Compound  Symmetry  System  Functional  Remark  Result
the gas-phase reaction Hf(NHMe)(NMe2)3 → HfH(NMe2)3 + HN=CH2  -  -  PBE0-D3(BJ)  not checked against measurements  reaction enthalpy at 298 K 208.7 kJ mol⁻¹; entropy of reaction at 298 K and 1 bar 145 J/(mol K)
amorphous-phase InGaZnO4  -  Ga atom (bonded to 4 O; to 6 O without the defect; 2.35 Å from the defect) at an O vacancy holding one H (charge +1; as H on metal; the missing O was bonded to 3 In and 1 Ga; nearest metals In at 1.9 Å, In at 2.1 Å, Ga at 2.4 Å, In at 2.4 Å and Ga at 3.3 Å)  LAK on r2SCAN geometries  such values missed their lab check; a learned potential made the glass; includes a lasting rearrangement of the glass  ⁷¹Ga NMR quadrupolar coupling parameter C_Q -16.0 MHz
H⁻ production by DEA to gas-phase YH2 with YH as the neutral fragment  -  -  CCSD(T)//ωB97X-D3(BJ)  not checked against measurements  thermodynamic threshold (T = 0 K) 1.75 eV
the gas-phase protolysis MoCl4 + HCOOH → Mo(HCOO)Cl3 + HCl  -  -  CCSD(T)//ωB97X-D3(BJ)  the same calculation in ωB97M-V missed its lab check on activation energies; its basis overbinds saddles with such heavy atoms, so the barrier is probably too low  TS enthalpy relative to isolated reactants (triplet surface, T = 298 K) 16.6 kJ mol⁻¹
h-BN-like GaN with 16.7% B substitution on the cation sublattice, layers constrained to be planar  -  epitaxially strained to the (0001) plane of the wurtzite phase at +3% biaxial strain, single Ga40B8N48 SQS  r2SCAN+rVV10  the same calculation in HSE06 missed its lab check  calculated band-gap energy (counting any defect levels) 1.7 eV
β-gallium oxide  C2/m  C incorporated on the O sublattice adjacent to Li incorporated on the Ga sublattice (C_O–Li_Ga), most stable configuration of each charge state  DD-r2SCAN  not checked against measurements  lowest principal elastic dipole moment at charge +2 and EF = Ev (positive sign: defect expands the lattice) 4.4 eV; intermediate principal component of the defect elastic dipole in charge state +2, Fermi energy at the valence-band maximum, positive for a defect that expands the host 11.2 eV; P1 in the +2 charge state for EF = Ev (elastic dipole principal values ordered P1 ≥ P2 ≥ P3, positive for dilatation of the crystal) 23.6 eV
titanium trialuminide (Al3Ti)  I4/mmm  randomly placed Ti atoms on Al sites, D0₂₂-type, defect concentration 4% on the aluminum sublattice, 3.1 per 100 sites overall  GGA-PBEsol  -  minimum interatomic distance r_min for Ti-Ti pairs 2.70 Å; d_min(Ti–Al) 2.66 Å; minimum interatomic distance r_min for Al-Al pairs 2.68 Å
fourth transition state in the aqueous cleavage of the Ge-O bond of Ge(OH)F2-OGe(OH)3 (a cluster model of GeO2) by OH⁻  -  3 further explicit waters, etchant at 1 mol/L, associative path; at this point: Ge-O forms  ωB97M-V/SMD//B3LYP-D4  -  Ge–O(leaving group) Wiberg bond index 0.61; charge of the central Ge in Knizia's intrinsic atomic orbital scheme 1.78 e; intrinsic atomic orbital (IAO) charge of the departing oxygen -0.96 e; WBI of the forming Ge–O bond 0.09
gas-phase reaction Ga(NEt2)3 + NH3 → Ga(NH2)(NEt2)2 + HNEt2  -  -  r2SCAN-D4//PBE0-D3(BJ)  not checked against measurements  reaction enthalpy at 298 K -4.0 kJ mol⁻¹
m-Hf0.5Zr0.5O2 (-111) slab in vacuum (P21/c, 5 cation layers)  -  Hf and Zr on alternating planes, each surface covered with 1 HF per 44 Å² cell  r2SCAN+rVV10  the same calculation in HSE06 missed its lab check; sensitive to the arrangement of H; the k-mesh can miss a band edge  IE from the bulk valence band edge (higher-E_vac face) 6.83 eV; bulk-based ionization potential (IP) of the surface with lower E_vac 6.75 eV
CH3CC adsorbed on the Co/Si termination of CoSi(100)  -  -  rev-vdW-DF2  -  net charge of the adsorbed species by Bader analysis -0.92 e; ΔΦ upon adsorption (1 adsorbate per 1.17 nm²) -0.34 eV; harmonic ν_max of the adsorbate 3005 cm-1
a free-standing (001) film of 4 cation layers cut from monoclinic (P21/c) ZrO2  -  with 2 H2O taken up on each face per 27 Å² cell  r2SCAN+rVV10  not checked against measurements  interlayer spacing between cation layers 1 and 2 (numbered from the surface, averaged over both faces) 2.644 Å; interlayer spacing between cation layers 2 and 3 (numbered from the surface, averaged over both faces) 2.619 Å
Br-doped Rh(111) (one substitutional dopant, site 2.2 Å below the surface)  -  -  rev-vdW-DF2  this method missed its lab check on pure metals  Br-for-Rh substitutional energy with μ(Br) = E(HBr, gas) − ½E(H2, gas) and μ(Rh) = E(solid Rh) per atom 2.96 eV; energy of segregation from the corresponding site 4.3 Å deep to this site (negative if favorable) -0.14 eV
H-covered Ge(111) with one adatom bound to each topmost Ge  -  etch step (*Ge)3GeH + HF(g) → (*Ge)2GeHF + *GeH (HF breaking the Ge-Ge back bond), simulation box with 1.25 nm² in-plane area  transition-state theory on RPBE//r2SCAN+rVV10  r2SCAN+rVV10 missed its lab check on barriers  common logarithm of the rate in s⁻¹ per empty site for crossing the barrier from the gas at 1 Torr and 25 °C -30.4; common logarithm of the rate in s⁻¹ per empty site for crossing the barrier from the gas at 1 Torr and 250 °C -16.0; common logarithm of the rate in s⁻¹ per empty site for crossing the barrier from the gas at 1 Torr and 600 °C -8.2
Cu  Fm-3m  in biaxial tension in (110), equal strains in the plane, free along its normal  r²SCAN  not checked against measurements; in r2SCAN an instability sets in before the peak  theoretical biaxial strength at the first true-stress peak 24.8 GPa; biaxial engineering strain at peak stress 22 %; σ_ideal/M_biaxial 0.088
amorphous-phase In2O3  -  O atom (neighbours In at 1.99 Å (which has 5 O), In at 2.06 Å (6 O), In at 2.11 Å (6 O)), pristine structure from quench run 3, 1 eV line broadening, absolute energy scale set by the measured peak of ZnO  r2SCAN with a full core hole  not checked against measurements; a learned potential made the glass  absolute height of the 1st of 3 peaks in the oxygen K-edge absorption spectrum 0.96 Mb; absolute height of the 2nd of 3 peaks in the oxygen K-edge absorption spectrum 0.84 Mb; O K-edge XAS peak height (absolute cross section, 3rd of 3 peaks) 0.39 Mb
Σ53 (6-41)[11-2] symmetric tilt grain boundary in CsCl-type RhAl  -  -  r²SCAN  not checked against measurements  EGB 1.688 J m-2; excess volume per area, ΔV/A 0.43 Å
bare Ru(0001)  -  reaction Hf(NMe2)4 → C8H23HfN4* + H* (by C-H scission; Hf(NMe2)4 = tetrakis(dimethylamido)hafnium) at a full inhibitor layer of acetic acid (bound by AcOH → C2H3O2* + ½ H2; 7.6 per nm²), 1.57 nm² cell  rev-vdW-DF2//r2SCAN+rVV10  not checked against measurements; a product has no bond to the surface, and might desorb; the inhibitors move aside, over an unknown barrier  reaction energy before product desorption, relative to the separated reactants 1.17 eV
Cl segregated to the coincidence interface between Ru(0001) and Si-terminated 3C-SiC(111)  -  1 solute per 0.76 nm², 4:3 surface unit cell match, twist angle 30°, SiC strain 1.4% and 1.4%  r²SCAN  not checked against measurements; an idealized interface, with no sites tried inside the SiC  free-surface segregation energy of a solute from a substitutional site in bulk Ru to the Ru fracture surface (negative if bound) -6.35 eV
second transition state in the aqueous cleavage of the Si-H bond of SiH2(GeH3)-H (a cluster model of SiGe) by HF2⁻  -  3 further explicit waters, etchant at 1 mol/L, associative path; at this point: Si-H breaks and H transfer  B3LYP-D4/C-PCM  -  d(Si–H) for the bond to the leaving group 1.819 Å; imag. freq. (abs. value) 461 cm-1
the gas-phase dissociative ionization e⁻ + HNEtMe → C2H5 + NHMe⁺ (rearranged) + 2 e⁻  -  parent molecule: ethylmethylamine  ωB97M-V//ωB97X-D3(BJ)  -  thermodynamic threshold (T = 0 K) 9.38 eV
amorphous In-Ga-Zn oxide (In:Ga:Zn = 1:3:2)  -  O atom (bonded to 1 Ga and 3 Zn; 3.85 Å from the defect) at interstitial H (charge +1; as a hydroxyl; nearest metals Ga at 2.3 Å, Zn at 2.4 Å, Ga at 3.3 Å, Zn at 3.3 Å and Zn at 3.4 Å)  r²SCAN  such values missed their lab check; a learned potential made the glass; the sign means little, as η is near 1  ¹⁷O C_Q 1.96 MHz; EFG tensor asymmetry 0.99
reaction Mo(PhMe)2* → Mo(cyclo[C(CH2)CHCHCHCHCH])(PhMe)* + H* on Mo(110)  -  -  optB88-vdW//rev-vdW-DF2  this method puts whole depositions too far uphill  energy of reaction with all species adsorbed separately -3.22 eV
A-lanthanum oxide  -  Zn incorporated on the La sublattice (Zn_La)  r²SCAN  -  dNN(Zn–O) at q = +1 1.95 Å; Zn dopant offset from the lattice site at q = +1 0.55 Å; dNN(Zn–O) at q = -1 1.99 Å; Zn dopant offset from the lattice site at q = -1 0.73 Å; dNN(Zn–O) at q = -3 2.59 Å; Zn dopant offset from the lattice site at q = -3 0.35 Å